Simulation summary

crystal & case & method & remark & result \\
\hline
C2H4 adsorbed on chlorinated monoclinic HfO2(-111), with 2.3 terminal Cl and 6.9 bridging Cl per nm² & coverage 0.76 per nm², intact & r2SCAN+rVV10 & - & Bader charge on the adsorbate (net, positive for electron loss) 0.02 e; change in vacuum level on adsorption -0.03 eV \\
BF$_{3}$ on Si$_{0.5}$Ge$_{0.5}$(100) with Si–OH and Ge–H on every dimer, arranged on alternate sides of the row & coverage 0.82 per nm², intact & r2SCAN+rVV10 & one random arrangement of the alloy & Bader charge on the adsorbate (net, positive for electron loss) -0.10 e; change in vacuum level on adsorption 0.55 eV \\
Rh(cyclo[CH2CH2CHCHCH2CHCHCH]) adsorbed on Rh(100) & - & rev-vdW-DF2 & - & Bader charge on the adsorbate (net) 0.01 e; work function shift on adsorption at 1 adsorbate per 1.16 nm² -1.08 eV; wavenumber of the stiffest harmonic adsorbate mode 3014 cm^-1 \\
N(CH$_{3}$)$_{2}$* on Al/Ru-terminated RuAl(110) & - & rev-vdW-DF2 & - & Bader charge on the adsorbate (net) -0.63 e; work function shift on adsorption at 1 adsorbate per 1.01 nm² -0.58 eV; wavenumber of the stiffest harmonic adsorbate mode 2955 cm^-1 \\
SiH2I2 adsorbed on Si-terminated Mo3Si(110) precovered with 3.0 CO per nm² & 1.35 nm² cell & rev-vdW-DF2 & it may split as it lands & Bader charge on the adsorbate (net) -0.40 e; work function shift upon adsorption -0.03 eV; wavenumber of the stiffest harmonic adsorbate mode 1481 cm^-1 \\
Al(CH3)2 adsorbed on Al-terminated Al3Ti(110) precovered with 8.6 Br per nm² & 1.4 nm² cell & rev-vdW-DF2 & the surface itself rearranges; the layer rearranges into a lower form than its reference; the layer has a lower arrangement that the search missed; may include a further rebuilding of the surface & Bader charge on the adsorbate (net) 0.82 e; work function shift upon adsorption -0.32 eV; wavenumber of the stiffest harmonic adsorbate mode 3020 cm^-1 \\
atomic H adsorbed on Ni-terminated δ-Ni2Si(100) (axes b < a < c) precovered with 19.1 Si per nm² & 1.05 nm² cell & rev-vdW-DF2 & the surface itself rearranges; the layer rearranges into a lower form than its reference; an adsorbed state may be short-lived & Bader charge on the adsorbate (net) -0.62 e; work function shift upon adsorption 0.03 eV; wavenumber of the stiffest harmonic adsorbate mode 2043 cm^-1 \\
CH$_{4}$ adsorbed on clean zinc-blende ZnS(110) & coverage 0.82 per nm², intact & r2SCAN+rVV10 & - & Bader charge on the adsorbate (net, positive for electron loss) 0.00 e; change in vacuum level on adsorption -0.17 eV \\
CH$_{3}$O on CO-precovered Ir(211) (9.1 CO/nm²) & 1.09 nm² cell & rev-vdW-DF2 & - & Bader charge on the adsorbate (net) -0.33 e; work function shift upon adsorption -0.39 eV; wavenumber of the stiffest harmonic adsorbate mode 3083 cm^-1 \\
C2 on Al-terminated NiAl(100) & - & rev-vdW-DF2 & - & Bader charge on the adsorbate (net) -2.64 e; work function shift on adsorption at 1 adsorbate per 1.0 nm² 0.25 eV; wavenumber of the stiffest harmonic adsorbate mode 1247 cm^-1 \\
COOH adsorbed on Ru(0001) precovered with 1.3 dmpd per nm² & 1.59 nm² cell, dmpd: 2,4-dimethylpentadienyl & rev-vdW-DF2 & - & Bader charge on the adsorbate (net) -0.46 e; work function shift upon adsorption 0.12 eV; wavenumber of the stiffest harmonic adsorbate mode 3525 cm^-1 \\
RuCp2 adsorbed on bare tetragonal W2N(001), of the β-Mo2N type & coverage 0.68 per nm², intact & r2SCAN+rVV10 & partly dissociated, with a bond stretched by over 18%; the surface is metastable, as it has a lower form & Bader charge on the adsorbate (net, positive for electron loss) -1.92 e; Δφ upon adsorption -0.37 eV \\
atomic H adsorbed on Mo(321) precovered with 2.7 CH2CHCH2 per nm² & 1.11 nm² cell & rev-vdW-DF2 & - & Bader charge on the adsorbate (net) -0.45 e; work function shift upon adsorption 0.01 eV; wavenumber of the stiffest harmonic adsorbate mode 1191 cm^-1 \\
cyclic adsorbate cyclo[CH$_{2}$CH$_{2}$CHCHCH$_{2}$CHCHCH] on a Pt(111) slab & - & rev-vdW-DF2 & - & Bader charge on the adsorbate (net) 0.18 e; work function shift on adsorption at 1 adsorbate per 1.29 nm² -1.26 eV; wavenumber of the stiffest harmonic adsorbate mode 2989 cm^-1 \\
RuCp2 adsorbate on the bare Pd(111) surface & coverage 0.95 per nm², intact & r2SCAN+rVV10 & partly dissociated, with a bond stretched by over 18% & Bader charge on the adsorbate (net, positive for electron loss) 0.27 e; Δφ upon adsorption -1.50 eV \\
Ni(cyclo[C(CHCH3)CHCHCHCH]) adsorbed on Al-terminated Ni2Al3(10-11) & - & rev-vdW-DF2 & - & Bader charge on the adsorbate (net) -2.48 e; work function shift on adsorption at 1 adsorbate per 1.21 nm² -0.23 eV; wavenumber of the stiffest harmonic adsorbate mode 3151 cm^-1 \\
Si$_{3}$H$_{8}$ adsorbed on Si-terminated RhSi(011) (MnP type, axes b < a < c) carrying 12.6 preadsorbed Si per nm² & 1.58 nm² cell & rev-vdW-DF2 & the search may have missed a lower arrangement of the layer & Bader charge on the adsorbate (net) -0.06 e; work function shift upon adsorption -0.02 eV; wavenumber of the stiffest harmonic adsorbate mode 2152 cm^-1 \\
AlCl3 adsorbed on Al-terminated γ-TiAl(110) precovered with 3.7 CH3CH(CH3)O per nm² & 1.37 nm² cell & rev-vdW-DF2 & the layer rearranges into a higher form than its reference, and a lower one may exist; an adsorbed state may be short-lived; the search may have missed a lower arrangement of the layer & Bader charge on the adsorbate (net) -1.14 e; work function shift upon adsorption 0.55 eV; wavenumber of the stiffest harmonic adsorbate mode 348 cm^-1 \\
I-precovered (6.8 nm⁻²), Al-terminated θ-CuAl$_{2}$(001) with adsorbed HI & 1.46 nm² cell & rev-vdW-DF2 & - & Bader charge on the adsorbate (net) -0.03 e; work function shift upon adsorption 0.12 eV; wavenumber of the stiffest harmonic adsorbate mode 2072 cm^-1 \\
Al(CH$_{3}$)$_{2}$ on Al/Sc-terminated Al$_{3}$Sc(111) with 8.6 preadsorbed CH$_{3}$ per nm² & 1.16 nm² cell & rev-vdW-DF2 & - & Bader charge on the adsorbate (net) -0.01 e; work function shift upon adsorption 0.13 eV; wavenumber of the stiffest harmonic adsorbate mode 3040 cm^-1 \\
AlH(CH$_{3}$) on Al/Co-terminated CoAl(110) with 6.6 preadsorbed CH$_{3}$ per nm² & 0.91 nm² cell & rev-vdW-DF2 & the layer rearranges into a higher form than its reference, and a lower one may exist & Bader charge on the adsorbate (net) 0.64 e; work function shift upon adsorption -0.07 eV; wavenumber of the stiffest harmonic adsorbate mode 3012 cm^-1 \\
adsorbed CoH(PF$_{3}$)$_{4}$ on the silicon-terminated (111) surface of CoSi$_{2}$ already bearing 4.0 CH$_{3}$ per square nanometer & 1.49 nm² cell & rev-vdW-DF2 & - & Bader charge on the adsorbate (net) -0.16 e; work function shift upon adsorption 0.09 eV; wavenumber of the stiffest harmonic adsorbate mode 1875 cm^-1 \\
HfCp(NMe2)3 adsorbed on Ge(100)-(2×1), with one OH and one H on each dimer, and every OH on the same side of the row & coverage 0.78 per nm², intact & r2SCAN+rVV10 & partly dissociated, with a bond stretched by over 18%; at best metastable, as a reacted form is lower in r2SCAN+rVV10 & Bader charge on the adsorbate (net, positive for electron loss) 0.25 e; change in vacuum level on adsorption -0.50 eV \\
WCl$_{5}$ on pristine hexagonal wurtzite ZnO(10$\bar{1}$0) & coverage 0.75 per nm², intact & r2SCAN+rVV10 & a bond of the surface opens & Bader charge on the adsorbate (net, positive for electron loss) -0.26 e; change in vacuum level on adsorption 0.65 eV; absolute net spin population of the adsorbate from Hirshfeld analysis 0.89 μ_B \\
atomic N adsorbed on AlN(10-10), with one OH on each top Al and one H on each top N & coverage 1.08 per nm² & r2SCAN+rVV10 & the surface is metastable, as it has a lower form; a bond of the surface opens & Bader charge on the adsorbate (net, positive for electron loss) -1.50 e; change in vacuum level on adsorption -0.01 eV; absolute net spin population of the adsorbate from Hirshfeld analysis 0.21 μ_B \\
Hf(NEtMe)4 adsorbed on bare rutile SnO2(110) & coverage 0.58 per nm², intact & r2SCAN+rVV10 & partly dissociated, with a bond stretched by over 18%; at best metastable, as a reacted form is lower in r2SCAN+rVV10 & Bader charge on the adsorbate (net, positive for electron loss) 0.70 e; change in vacuum level on adsorption -1.45 eV \\
atomic Cl adsorbed on Si-terminated NbSi2(10-12) precovered with 3.9 N per nm² & 1.53 nm² cell & rev-vdW-DF2 & the surface itself rearranges; the layer rearranges into a lower form than its reference; the search may have missed a lower arrangement of the layer & Bader charge on the adsorbate (net) -0.71 e; work function shift upon adsorption -0.03 eV; wavenumber of the stiffest harmonic adsorbate mode 266 cm^-1 \\
Si2H6 adsorbed on fluorinated anatase TiO2(101), with 5.2 terminal F and 5.2 bridging F per nm² & coverage 0.86 per nm², intact & r2SCAN+rVV10 & at best metastable, as a reacted form is lower in r2SCAN+rVV10; some Bader basins are ill defined & Bader charge on the adsorbate (net, positive for electron loss) 0.04 e \\
pyridine adsorbed on bare tetragonal SrTiO3(001), TiO2-ended & coverage 0.83 per nm², intact & r2SCAN+rVV10 & the real surface's reconstruction is left out & Bader charge on the adsorbate (net, positive for electron loss) 0.08 e; change in vacuum level on adsorption -1.15 eV \\
CH(SiCl$_{2}$)CHCHCHCH ring adsorbed on Si/Ti-terminated Ti$_{5}$Si$_{3}$(0001) & - & rev-vdW-DF2 & the program warned about an electronic state; some starts fell apart, so it may be short-lived & Bader charge on the adsorbate (net) -1.91 e; work function shift on adsorption at 1 adsorbate per 1.44 nm² -0.28 eV; wavenumber of the stiffest harmonic adsorbate mode 3120 cm^-1 \\
EtSH adsorbed on a free monolayer of MoSe2 & coverage 0.66 per nm², intact & r2SCAN+rVV10 & - & Bader charge on the adsorbate (net, positive for electron loss) 0.00 e; change in vacuum level on adsorption 0.04 eV \\
CH$_{2}$CHCHC adsorbed on Al/Cu-terminated η2-CuAl (001) (b < c < a axis convention) & - & rev-vdW-DF2 & - & Bader charge on the adsorbate (net) -2.24 e; work function shift on adsorption at 1 adsorbate per 1.23 nm² 0.11 eV; wavenumber of the stiffest harmonic adsorbate mode 3028 cm^-1 \\